Simulation summary

crystal  space group  system  method  electrical resistivity at 300 K [μΩ·cm]  measured
Ru₂CaGeAs  I4mm, #107  fixed SrRu₂GeAs cell  GGA-PBEsol  29.2  -
AlMg₄  I4/m, #87  -  GGA-PBEsol  5.7  -
RuBe₂  P6₃/mmc, #194  -  GGA-PBEsol  39.3  -
rocksalt TaC  -  +1.6% equibiaxial strain in (110), other strain components zero  GGA-PBEsol  18.4  unstrained TaC (Fm-3m): resistivity 25 μΩ cm (298 K)
Ti₄C₃N  Cmmm, #65  -  r²SCAN  13.3  -
Mo₃Ru₂Nb₄  P-3m1, #164  -  GGA-PBEsol  27.2  -
LiAuSn  P63/mmc  -  r²SCAN  21.7  -
CoIrW₂  P4/mmm, #123  -  GGA-PBEsol  10.4  -
RhPt  P4/mmm, #123  -  r²SCAN  7.3  -
V4InAlC2  P-6m2  -  r²SCAN  25.7  -
AgMg₅  R32, #155  fixed Mg₅In cell  GGA-PBEsol  7.1  -
ZnNiRuZr  Pmmm, #47  -  GGA-PBEsol  14.7  -
TiRh2Pd  P4/mmm  -  r²SCAN  13.7  -
Lu3Zr2N4  P-3m1  on the lattice of Y3Zr2N4  GGA-PBEsol  55.2  -
SnIr₇  Fm-3m, #225  -  r²SCAN  10.9  -
AlRuTa  I4mm, #107  -  GGA-PBEsol  33.4  -